According to optB88-vdW//rev-vdW-DF2, SiIOH adsorbed on Si-terminated hexagonal MoSi2(10-11) (remark: the same calculation in rev-vdW-DF2 missed its lab check) has a formation energy (gas-phase reference states: H2O, SiH4, HI, H2) of -2.63 eV.

At the optB88-vdW//rev-vdW-DF2 level, CH3C(CH2)C(CH2)CH2 adspecies on the Al termination of RuAl(100) (remark: the same calculation in rev-vdW-DF2 missed its lab check) shows a ΔE_form (ref. CH4(g) and H2(g)) of 4.13 eV.

At the rev-vdW-DF2 level, Co(cyclo[CCHCHCHCH])Cp adsorbed on Co/Si-terminated CoSi(100) (remark: this method missed its lab check) shows a formation energy w.r.t. Co(s) + CH4(g) + H2(g) of 9.91 eV.

According to rev-vdW-DF2, CNH2 adsorbed on Ni/Si-terminated NiSi(010) (axes b < a < c) (remark: this method missed its lab check) has a formation energy referenced to gas-phase CH4, NH3 and H2 of 1.15 eV.

According to r2SCAN+rVV10//rev-vdW-DF2, the CH3N(CH2)CH3 adsorbate on Cu(111) (remark: the same calculation in rev-vdW-DF2 missed its lab check) has a formation energy referenced to gas-phase CH4, NH3 and H2 of 3.02 eV.

At the RPBE//rev-vdW-DF2 level, CH* on CO-precovered Ru(0001), 3.9 CO nm⁻² (1.02 nm² cell) (remark: the same calculation in rev-vdW-DF2 missed its lab check on clean surfaces) shows a ΔE_form (ref. CH4(g) and H2(g)) of 1.06 eV and a change in E_ads with respect to the pristine surface (positive = less strongly bound) of 0.19 eV.

According to r2SCAN+rVV10//rev-vdW-DF2, CH3CH2CH2C adsorbed on Al/Ni-terminated NiAl(110) (remark: the same calculation in rev-vdW-DF2 missed its lab check) has a ΔE_form (ref. CH4(g) and H2(g)) of 3.51 eV.

At the r2SCAN level, one absorbed water molecule (undissociated or split into a hydroxyl pair) in an amorphous oxide with cation ratio In:Ga:Zn = 1:4:1 (at a site beside a void where it rests at charge 0 as two hydroxyls, with O bonded to In at 2.10 Å, In at 2.20 Å, and O bonded to Zn at 1.97 Å, In at 2.16 Å, Fermi level at the conduction band minimum, against water vapour) (remark: a learned potential made the glass; not checked against measurements, and a related check on crystals missed; without dispersion; one site in one model) shows an E_form, charge state 0 of -1.18 eV.

At the optB88-vdW//rev-vdW-DF2 level, the COH adsorbate on Pt(111) (remark: the same calculation in rev-vdW-DF2 missed its lab check) shows a formation energy referenced to gas-phase CH4, H2O and H2 of 0.90 eV.

At the optB88-vdW//rev-vdW-DF2 level, AlHCp adsorbed on Al/Co-terminated CoAl(110) (remark: the same calculation in rev-vdW-DF2 missed its lab check) shows a formation energy w.r.t. Al(s) + CH4(g) + H2(g) of 3.52 eV.

According to rev-vdW-DF2, Ir(C2H4)Cp adsorbed on Ir(111) (remark: this method missed its lab check) has a formation energy w.r.t. Ir(s) + CH4(g) + H2(g) of 6.17 eV.

At the rev-vdW-DF2 level, CHCHCHCHCHCH adsorbed on Ni(111) (remark: this method missed its lab check) shows a ΔE_form (ref. CH4(g) and H2(g)) of 5.45 eV.

According to rev-vdW-DF2, cyclo[C(CH2CH3)CH2CHCHCHCH] adsorbed on Mo(110) (remark: this method missed its lab check) has a ΔE_form (ref. CH4(g) and H2(g)) of 5.10 eV.

At the HSE06 (relaxed in HSE06) level, oxygen interstitial defect in a-Ga-Zn-O, Ga/Zn = 1/5 (at a site where it rests at charge 0 as a peroxide ion, with O bonded to Ga at 1.94 Å, Zn at 2.05 Å, Zn at 2.23 Å, and O bonded to Zn at 1.97 Å, Zn at 2.14 Å, Fermi level at the conduction band minimum, against ½O2) (remark: a learned potential made the glass; not checked against measurements, and a related check on crystals missed; one site in one model; a lower form of another sort isn't counted) shows an E_form, charge state -1 of 0.12 eV.

According to HSE06, an interstitial N2 molecule in amorphous In-Ga oxide (In:Ga = 1:2) (at a site beside a void where it rests at charge 0 as an N2 molecule, with N bonded to In at 2.62 Å, and N bonded to no metal, Fermi level at the conduction band minimum, against N2 gas) (remark: a learned potential made the glass; not checked against measurements; without dispersion; one site in one model) has an E_form, charge state 0 of 2.11 eV.

According to HSE06, a Si vacancy near the interface of SiO2 on Si(001) under 1.5% biaxial compression (7.7 Å into the Si from interface 1, at a site bonded to 4 Si, Fermi level at the VBM of Si, against Si) (remark: one site in one model; not checked against measurements) has an E_form(q = +2) of 4.10 eV, an E_form(q = +1) of 3.79 eV, an E_form(q = 0) of 3.75 eV, an E_form(q = -1) of 4.34 eV and an E_form(q = -2) of 5.15 eV.

At the HISS level, interstitial N2 in an amorphous In–Ga–Zn oxide with atomic ratio In:Ga:Zn = 3:1:2 (at a site beside a void where it rests at charge 0 as an N2 molecule, with N bonded to no metal, and N bonded to no metal, Fermi level at the conduction band minimum, against N2 gas) (remark: a learned potential made the glass; not checked against measurements; without dispersion; one site in one model) shows an E_form, charge state 0 of 0.10 eV.

According to rev-vdW-DF2, CH3CCH3 adspecies on the Si termination of NiSi2(111) (remark: this method missed its lab check) has a ΔE_form (ref. CH4(g) and H2(g)) of 2.34 eV.

According to DD-PBE0, an O vacancy holding two H in amorphous InGaZnO4 of low density (4.75 g/cm³) (mean over sites, Fermi level at the conduction band minimum, against ½O2 and ½H2) (remark: a learned potential made the glass; not checked against measurements) has an E_form, charge state +2 of 4.51 eV and an E_form, charge state 0 of 3.61 eV.

According to HSE06, hydrogen interstitial near the heterointerface of an amorphous HfO2 film on amorphous In2O3 (1.7 Å into the amorphous In2O3 from interface 2, bonded to 1 O at charge +1, bonded to 2 In at charge -1, Fermi level at the VBM of amorphous In2O3, against H2 molecules) (remark: one site in one model; not checked against measurements) has an E_form(q = +1) of -3.76 eV and an E_form(q = -1) of 4.01 eV.

According to RPBE//rev-vdW-DF2, SiN adspecies on the Si termination of NbSi2(10-12) (remark: the same calculation in rev-vdW-DF2 missed its lab check) has a formation energy referenced to gas-phase NH3, SiH4 and H2 of -0.42 eV.

According to DD-PBE0, H_O (one H on an O site) in amorphous In-Ga-Zn oxide with In:Ga:Zn = 4:1:1 (mean over sites, Fermi level at the conduction band minimum, against ½O2 and ½H2) (remark: a learned potential made the glass; not checked against measurements; some of its traps are shallow in r2SCAN, and may ionise in a larger cell) has an E_form, charge state -1 of 4.58 eV.

According to r2SCAN, Cl interstitial in amorphous In-Ga-Zn-O (In:Ga:Zn = 1:3:6) (at a site where it rests at charge -1 as a chloride ion, with Cl bonded to Ga at 2.49 Å, Zn at 2.53 Å, Zn at 2.70 Å, Fermi level at the conduction band minimum, against ½Cl2) (remark: a learned potential made the glass; not checked against measurements; one site in one model) has an E_form, charge state -1 of -1.08 eV.

At the DD-PBE0 level, oxygen interstitial defect in a-In-Zn-O, In/Zn = 2/1 (at a site where it rests at charge 0 as a peroxide ion, with O bonded to In at 2.17 Å, In at 2.18 Å, and O bonded to In at 2.14 Å, In at 2.26 Å, Fermi level at the conduction band minimum, against ½O2) (remark: a learned potential made the glass; not checked against measurements, and a related check on crystals missed; one site in one model) shows an E_form, charge state 0 of 0.77 eV and an E_form, charge state -2 of -0.99 eV.

According to RPBE//rev-vdW-DF2, SiH3 adsorbed on Si-terminated C54-TiSi2(111) precovered with 8.8 Br per nm² (1.36 nm² cell) (remark: the same calculation in rev-vdW-DF2 missed its lab check on clean surfaces; the surface itself rearranges; an adsorbed state may be short-lived; the layer has a lower arrangement that the search missed; the search may have missed a lower arrangement of the layer; may include a further rebuilding of the surface; the layer is metastable) has a ΔE_form (ref. SiH4(g) and H2(g)) of 1.26 eV and a change in E_ads with respect to the pristine surface (positive = less strongly bound) of 1.23 eV.

According to optB88-vdW//rev-vdW-DF2, the CH2CCCHCHC adsorbate on Rh(211) (remark: the same calculation in rev-vdW-DF2 missed its lab check) has a ΔE_form (ref. CH4(g) and H2(g)) of 5.60 eV.

According to HSE06, O vacancy near the amorphous SiO2/amorphous InGaZnO4 interface (6.4 Å into the amorphous InGaZnO4 from interface 1, at a site bonded to 1 Ga + 1 In + 1 Zn, Fermi level at the VBM of amorphous InGaZnO4, against O2 molecules) (remark: one site in one model; a nearby site is lower; a lower state of another sort isn't counted; a lower structure may be missing; not checked against measurements) has an E_form(q = +2) of -1.56 eV.

According to optB88-vdW//rev-vdW-DF2, CH2NCH on δ-Ni2Si(100), Ni-terminated, in the b < a < c axis setting (remark: the same calculation in rev-vdW-DF2 missed its lab check) has a formation energy referenced to gas-phase CH4, NH3 and H2 of 2.83 eV.

At the HSE06 level, H_O (one H on an O site) in amorphous In-Ga-Zn oxide with In:Ga:Zn = 3:1:1 (mean over 4 sites with 3 In around the site, Fermi level at the conduction band minimum, against ½O2 and ½H2) (remark: a learned potential made the glass; not checked against measurements; some of its traps are shallow in r2SCAN, and may ionise in a larger cell) shows an E_form, charge state -1 of 4.60 eV.

At the rev-vdW-DF2 level, CH2NCH adsorbed on Si-terminated t-WSi2(112) (remark: this method missed its lab check) shows a formation energy referenced to gas-phase CH4, NH3 and H2 of 2.27 eV.

At the r2SCAN level, an O vacancy near the interface of amorphous Al2O3 on amorphous SiO2 (3.1 Å into the amorphous SiO2 from interface 1, at a site bonded to 2 Si, Fermi level at the VBM of amorphous Al2O3, against O2 molecules) (remark: one site in one model; not checked against measurements) shows an E_form(q = 0) of 5.42 eV.

At the optB88-vdW//rev-vdW-DF2 level, Rh(acac)(CO) adsorbed on Al/Rh-terminated RhAl(110) (acac: acetylacetonate) (remark: the same calculation in rev-vdW-DF2 missed its lab check) shows a formation energy w.r.t. Rh(s) + CH4(g) + H2O(g) + H2(g) of 5.14 eV.